We ran PBEsol on HSE06 geometries on a Sr dopant on a Hf site paired with a W dopant on a Hf site in monoclinic HfO2 (P21/c, no. 14) (charge -2, spin 1, about C1 symmetry, nucleus: Hf with 7 O at 1.95 to 2.35 Å, 3.43 Å from the atom with the most spin) and found that its Voronoi atomic spin population ρ is 0.026 electrons.